Calculated properties

Formula; Space group; System; Functional; Remark; Result
NbAu₂; P6/mmm, no. 191; vanadium dopant on a niobium site, site fraction 1/9; HSE06; doubtful; total magnetic moment per cell 2.421 μ_B
MgCrF₆; P312, no. 149; Fᵢ⁰ center, supercell size: 24 atoms; r2SCAN+rVV10; -; "total magnetic moment per cell 5 μ_B; maximum spin magnetic moment on a single atom 1.711 μ_B"
GdTaO4; P2/c; Ti substituting for Gd, 1 in 4; HLE17; doubtful; "total magnetic moment per cell 20 μ_B; maximum spin magnetic moment on a single atom 6.658 μ_B"
InCrS3; -; Cl substituting for S (next to 1 Cr and 2 In) in a sheet, 1 in 12; vdW-DF-C09; -; "total magnetic moment per cell 13 μ_B; maximum spin magnetic moment on a single atom 3.609 μ_B"